First-principles data

| Formula | Space group | System | Functional | Remark | Result | expt. |
|---|---|---|---|---|---|---|
| α-PbO2-type SnO2 | Pbcn | - | SCAN | doubtful | hole mass (harmonic mean over directions) 2.258 m_e | - |
| KLaO6Sn2 | P4/mmm, No. 123 | - | GGA-PBEsol | doubtful | hole mass (harmonic mean over directions) 1.864 m_e | - |
| AlIn2N4Sc | P-42m, No. 111 | lattice fixed to that of ScGa2AlN4 | GGA-PBEsol | - | hole mass (harmonic mean over directions) 1.221 m_e | - |
| Zr3TiO8 | I-42m | - | r²SCAN | - | hole mass (harmonic mean over directions) 1.711 m_e | - |
| CsCl-type thallium(I) bromide | Pm-3m, No. 221 | lattice fixed to that of TlI | GGA-PBEsol | - | hole mass (harmonic mean over directions) 0.471 m_e | unstrained TlBr (cubic, Pm-3m): hole mass 0.7 m_e (polaron) |
| B2NP | P3m1, No. 156 | - | GFN1-xTB (tight binding) | - | hole mass (harmonic mean over directions) 0.366 m_e; shear modulus (Hill average) 174.3 GPa; Young's modulus (Hill average) 412.7 GPa; elastic constant C11 435.3 GPa; elastic constant C12 85.17 GPa | - |
| Cd6HgTe7 | R3m, No. 160 | - | r2SCAN+D3(BJ) | - | hole mass (harmonic mean over directions) 0.177 m_e | - |
| ordered Ge0.2Si0.8C | R3m, No. 160 | - | GGA-PBE | - | hole mass (harmonic mean over directions) 0.584 m_e | - |